[rev-vdW-DF2//r²SCAN+rVV10] Ni(111) clean surface, reaction CoCp(CO)2 → Co(C5H5)(CO)* + CO* (dissociative adsorption), 0.83 nm² simulation cell (remark: r2SCAN+rVV10 missed its lab check on barriers): activation energy from the adsorbed state = 0.06 eV, apparent activation energy (TS relative to the separated reactants) = -2.35 eV, reverse barrier = 0.60 eV
[RPBE//r²SCAN+rVV10] clean germanium (001) surface with a 2×1 reconstruction, reaction SnH4(g) → SnH3* + H* (dissociative adsorption; SnH3 goes to the Ge atom and H to the Sn atom) at neighbouring atoms of two dimers in one row (bare Ge and bare Sn), 2.56 nm² simulation cell (remark: r2SCAN+rVV10 missed its lab check on barriers; a barrierless path may exist; a lower path may exist; may be too high, as neighbouring dimers tilt alike at a saddle): activation energy from the adsorbed state = 0.98 eV, apparent activation energy (TS relative to the separated reactants) = 0.97 eV, reverse barrier = 0.22 eV
[r²SCAN+rVV10] (2×1) Si(100) with one bromine atom chemisorbed on each atom of the surface dimers, etch step (*Si)2SiBr2 + H2O(g) → (*Si)SiBr2(OH) + *SiH (H2O breaking the Si-Si back bond; once the site has reacted with 1 Br2), lateral cell size: 1.18 nm² (remark: this method missed its lab check on barriers; includes the strain of a crowded layer; one ligand starts as a bridge to another atom; other bonds change too): activation energy from the adsorbed state = 0.59 eV, E(TS) − E(separated reactants) = 0.35 eV, reverse barrier = 1.83 eV, overall activation energy (maximum energy increase from any state to any subsequent state) = 0.59 eV
[HSE06-D3(BJ)//r²SCAN+rVV10] otherwise clean Si(001)-2×1, with its top layer of Ge, reaction B(C2H5)2* → BC2H5* + H* + C2H4(g) (β-hydride elimination; the group's β H atom goes to a surface Ge atom that is three or more bonds from its site) at the two atoms of one dimer (Ge-B(C2H5)2 and Ge-H), 2.36 nm² cell (remark: not checked against measurements; a spin crossing wasn't calculated; the saddle covers only part of the step): activation energy = 1.77 eV, energy barrier of the reverse surface reaction, from adsorbed products = 0.24 eV, overall reaction barrier, maximum energy rise from any state to a subsequent state, including product desorption = 2.64 eV
[rev-vdW-DF2//r²SCAN+rVV10] otherwise hydrogen-covered (0001) surface of InN in its (2 × 2) reconstruction with nitrogen adatoms, reaction SiH3* + H* → SiH4(g) (recombinative desorption) at an adatom and the nearest rest atom (N-SiH3 and In-H), 1.30 nm² simulation cell (remark: r2SCAN+rVV10 missed its lab check on barriers; the reference surface relaxed to a lower form): activation energy = 2.54 eV, energy barrier of the reverse surface reaction, from adsorbed products = 0.02 eV
[ωB97M-V//r²SCAN+rVV10 with a CCSD(T) cluster correction] H/Ge(001)-(2×1), reaction Si2H6(g) + H* → Si2H5* + H2(g) (exchange with a surface group; the molecule's Si atom gives one of its own H atoms to the leaving group, and takes the surface's) at a surface Ge atom, 2.56 nm² simulation cell (remark: not checked against measurements): activation energy from the adsorbed state = 2.41 eV, apparent activation energy (TS relative to the separated reactants) = 1.91 eV, energy barrier of the reverse surface reaction, from adsorbed products = 2.49 eV, overall reaction barrier, maximum energy rise from any state to a subsequent state, including product desorption = 2.41 eV
[HSE06-D3(BJ)//r²SCAN+rVV10] fluorinated beta-Ga2O3(010), 11.6 F/nm², ligand transfer F* + SiCl(CH3)3 → Cl* + SiF(CH3)3, which hands Cl to a top Ga atom (originally bonded to 3 F and 2 O), in-plane supercell area: 1.37 nm2 (remark: r2SCAN+rVV10 missed its lab check on barriers; the surface is metastable, as it has a lower form): activation energy from the adsorbed state = 0.61 eV, energy of the transition state relative to the isolated reactants = -0.38 eV, transition-state energy relative to the adsorbed products = 1.29 eV
[RPBE//r²SCAN+rVV10] InP(100) 2×2 reconstruction with one H per surface P dimer, etch step *PH + HCl(g) → Cl (on 2 In) + *PH-H (HCl splitting its H-Cl bond), in-plane supercell area: 1.39 nm2 (remark: not checked against measurements): activation energy from the adsorbed state = 0.65 eV, energy of the transition state relative to the isolated reactants = 0.61 eV, reverse barrier = 1.35 eV
[RPBE//r²SCAN+rVV10] α-cristobalite SiO2(101) with 4.9 Q3 silanols (single Si-OH) per nm², reaction O-H* + FeCp2 → O-Fe(C5H5)* + CpH (first ligand exchange), 1.63 nm² simulation cell (remark: r2SCAN+rVV10 missed its lab check on barriers; a higher saddle may lie on the way; a spin crossing wasn't calculated; a structure isn't fully relaxed; its electronic state is in doubt; the path was followed in a higher electronic state): activation energy from the adsorbed state = 2.58 eV, apparent activation energy (TS relative to the separated reactants) = 2.80 eV, energy barrier of the reverse surface reaction, from adsorbed products = 1.02 eV, overall reaction barrier, maximum energy rise from any state to a subsequent state, including product desorption = 2.80 eV
[r²SCAN+rVV10] InF3(01-12) slab, ligand transfer F* + Ga(NMe2)3 → NMe2* + GaF(NMe2)2, which hands NMe2 to a top In atom (originally bonded to 6 F), in-plane supercell area: 1.17 nm2 (remark: this method missed its lab check on barriers; a higher saddle may lie on the way; a lower path may exist; the saddle may be that of another motion): activation energy from the adsorbed state = 1.65 eV, energy of the transition state relative to the isolated reactants = -1.40 eV
[ωB97M-V//r²SCAN+rVV10] chlorinated α-Al2O3(0001) with surface densities of 5.1 nm⁻² terminal Cl and 5.1 nm⁻² bridging OH, reaction O-H* + Hf(NEtMe)4 → O-Hf(NEtMe)3* + HNEtMe (first ligand exchange), 1.37 nm² simulation cell (remark: r2SCAN+rVV10 missed its lab check on barriers; other bonds change too): activation barrier relative to an intermediate = 1.90 eV, apparent activation energy (TS relative to the separated reactants) = 0.44 eV, activation energy of the reverse reaction starting from an intermediate = 2.90 eV
[r²SCAN+rVV10] β-Si3N4(0001) slab covered with 6.0 Cl/nm² and 6.0 NH/nm², etch step (*N)SiCl3 + Cl2(g) → *NCl + SiCl4(g) (Cl2 breaking the last Si-N back bond; once the site has reacted with 2 HCl), lateral cell size: 1.50 nm² (remark: this method missed its lab check on barriers; a lower path may exist; includes the strain of a crowded layer): activation energy from the adsorbed state = 2.02 eV, E(TS) − E(separated reactants) = 1.80 eV, backward activation energy E_a,b (adsorbed products as reference) = 2.99 eV, effective barrier (largest energy rise from an earlier to a later state along the pathway, including desorption) = 2.02 eV
[ωB97M-V//r²SCAN+rVV10] GaSb (110) surface, otherwise clean, reaction Ga(C2H5)2* → GaC2H5* + H* + C2H4(g) (β-hydride elimination; the group's β H atom goes to a surface Ga atom that is three or more bonds from its site) at two bonded surface atoms (Ga-H and Sb-Ga(C2H5)2), 1.58 nm² simulation cell (remark: not checked against measurements): activation energy = 1.66 eV, energy barrier of the reverse surface reaction, from adsorbed products = 0.71 eV, overall reaction barrier, maximum energy rise from any state to a subsequent state, including product desorption = 1.66 eV
[rev-vdW-DF2//r²SCAN+rVV10] OH/H2O-terminated GaN(0001) in a 3:1 ratio over all outermost Ga atoms, reaction O-H* + InMe3 → O-InMe2* + CH4 (first ligand exchange), 1.05 nm² simulation cell (remark: r2SCAN+rVV10 missed its lab check on barriers; other bonds change too; the polar slab has an unscreened field): activation energy from the adsorbed state = 0.30 eV, apparent activation energy (TS relative to the separated reactants) = -0.42 eV, energy barrier of the reverse surface reaction, from adsorbed products = 1.61 eV, overall reaction barrier, maximum energy rise from any state to a subsequent state, including product desorption = 0.30 eV
[rev-vdW-DF2//r²SCAN+rVV10] hexagonal La2O3(0001) hydroxylated to 10.0 OH/nm², reaction O-H* + O-ZrCl3* → (O)2ZrCl2* + HCl (later ligand exchange; following O-H* + ZrCl4 → O-ZrCl3* + HCl; the grafted Zr is bonded to one O and two OH of the surface), 1.20 nm² simulation cell (remark: r2SCAN+rVV10 missed its lab check on barriers; a lower path may exist; may be largely strain; other bonds change too): activation energy = 1.69 eV, activation energy of the reverse reaction starting from an intermediate = 0.80 eV
[HSE06-D3(BJ)//r²SCAN+rVV10] otherwise H-covered 4H-SiC(0001) with bilayer steps, reaction H(g) + SiH2Cl* → SiH2* + HCl(g) (abstraction by a radical) at a surface C atom at a step's edge, a neighbouring C bears H, 2.62 nm² cell (remark: r2SCAN+rVV10 missed its lab check on barriers): activation energy from the adsorbed state = 0.67 eV, apparent activation energy (TS relative to the separated reactants) = 0.52 eV, energy barrier of the reverse surface reaction, from adsorbed products = 0.53 eV, overall reaction barrier, maximum energy rise from any state to a subsequent state, including product desorption = 0.67 eV
[rev-vdW-DF2//r²SCAN+rVV10] amorphous InGaZnO4 with 6.9 OH per nm², reaction O-H* + AlEt3 → O-AlEt2* + C2H6 (first ligand exchange), 1.16 nm² cell (remark: r2SCAN+rVV10 missed its lab check on barriers; one patch of a glass that a learned potential made): activation energy from the adsorbed state = 0.35 eV, ΔE‡ relative to separated reactants = -1.44 eV, reverse energy barrier from the product state before desorption = 1.95 eV
[RPBE//r²SCAN+rVV10] CuCl(110) slab, ligand transfer Cl* + BBr3 → Br* + BClBr2, which hands Br to a top Cu atom (originally bonded to 3 Cl), in-plane supercell area: 1.60 nm2 (remark: r2SCAN+rVV10 missed its lab check on barriers; the whole slab distorted, so it may not be the real surface): activation energy from the adsorbed state = 0.48 eV, energy of the transition state relative to the isolated reactants = 0.89 eV, transition-state energy relative to the adsorbed products = 0.06 eV
[r²SCAN+rVV10] W(110) clean surface, reaction NMe2* → NMe* + CH3* (ligand's decomposition on a metal; following HNMe2 → NMe2* + H), 1.13 nm² simulation cell (remark: not checked against measurements): activation energy = 1.35 eV, reverse barrier = 2.96 eV
[RPBE//r²SCAN+rVV10] clean m-ZrO2(-111), reaction SiH3(NiPr2) → SiH3* + NiPr2* (dissociative adsorption), computational cell spanning 1.33 nm^2 (remark: r2SCAN+rVV10 missed its lab check on barriers; a barrierless path may exist): activation energy from the adsorbed state = 0.42 eV, ΔE‡ relative to separated reactants = 1.44 eV, reverse barrier = 0.43 eV, overall activation energy (maximum energy increase from any state to any later state) = 1.44 eV
[RPBE//r²SCAN+rVV10] Pt(111) clean surface, reaction N2H4 → NHNH2* + H* (dissociative adsorption), 1.07 nm² simulation cell (remark: r2SCAN+rVV10 missed its lab check on barriers; its electronic state is in doubt): activation energy from the adsorbed state = 1.11 eV, apparent activation energy (TS relative to the separated reactants) = 0.37 eV, reverse barrier = 0.54 eV
[HSE06-D3(BJ)//r²SCAN+rVV10] monoclinic HfO2(001) hydroxylated to 7.6 bridging OH/nm², reaction O-H* + SiH(NMe2)3 → O-SiH(NMe2)2* + HNMe2 (first ligand exchange), computational cell spanning 1.06 nm^2 (remark: r2SCAN+rVV10 missed its lab check on barriers): activation energy from the adsorbed state = 0.22 eV, ΔE‡ relative to separated reactants = -1.02 eV, reverse energy barrier from the product state before desorption = 0.20 eV
[r²SCAN+rVV10] TiN(100) surface, no adsorbates or surface termination groups, reaction SiMe3(NHSiMe3) → SiMe3* + NHSiMe3* (dissociative adsorption), 1.16 nm² simulation cell (remark: this method missed its lab check on barriers; crowded by its periodic images; its electronic state is in doubt): activation energy from the adsorbed state = 0.38 eV, apparent activation energy (TS relative to the separated reactants) = -0.62 eV, reverse barrier = 0.00 eV, overall activation energy, largest rise from any state to a later one = 0.38 eV
[RPBE//r²SCAN+rVV10] CoCl2(10-14) carrying one additional CoCl2 formula unit, ligand transfer Cl* + H(Me2amd) → Me2amd* + HCl (Me2amd = N,N'-dimethylacetamidinate), which hands Me2amd to the added Co atom (originally bonded to 4 Cl), in-plane supercell area: 1.49 nm2 (remark: r2SCAN+rVV10 missed its lab check on barriers): activation energy from the adsorbed state = 1.52 eV, energy of the transition state relative to the isolated reactants = 0.61 eV, transition-state energy relative to the adsorbed products = 0.28 eV, overall activation energy with desorption included, taken as the largest climb from any state to a later one = 1.52 eV
[r²SCAN+rVV10] β-ZrF4(100) decorated with a single ZrF4 unit, ligand transfer F* + B(CH3)3 → CH3* + BF(CH3)2, which hands CH3 to the added Zr atom (originally bonded to 6 F), in-plane supercell area: 1.54 nm2 (remark: this method missed its lab check on barriers; a lower path may exist): activation energy from the adsorbed state = 0.54 eV, energy of the transition state relative to the isolated reactants = 0.19 eV, transition-state energy relative to the adsorbed products = 0.05 eV, overall activation energy with desorption included, taken as the largest climb from any state to a later one = 1.19 eV
[ωB97M-V//r²SCAN+rVV10] SnF4(001), ligand transfer F* + SiCl3(CH3) → Cl* + SiFCl2(CH3), which hands Cl to a top Sn atom (originally bonded to 6 F), 1.65 nm² cell (remark: r2SCAN+rVV10 missed its lab check on barriers): activation energy from the adsorbed state = 0.91 eV, energy of the transition state relative to the isolated reactants = 0.50 eV, transition-state energy relative to the adsorbed products = 1.82 eV, overall activation energy with desorption included, taken as the largest climb from any state to a later one = 0.91 eV
[rev-vdW-DF2//r²SCAN+rVV10] InAs(110) at zero adsorbate coverage, etch step *InCl + Cl2(g) → *InCl-Cl + Cl (on 1 As), where Cl is shared with In (Cl2 splitting its Cl-Cl bond; once the site has reacted with 1 Cl2), in-plane supercell area: 1.57 nm2 (remark: not checked against measurements; a barrierless path may exist; a higher saddle may lie on the way; a lower path may exist; the saddle covers only a later part of the step): energy barrier from the start of the reaction path = 0.32 eV, energy of the transition state relative to the isolated reactants = -2.13 eV
[ωB97M-V//r²SCAN+rVV10] bare TiO2(101) (anatase), reaction AlMe2* → AlMe* + Me* (further dissociation; following AlMe3 → AlMe2* + Me*; the grafted Al is bonded to two O of the surface), 1.16 nm² simulation cell (remark: not checked against measurements): activation energy = 0.56 eV, reverse barrier = 0.11 eV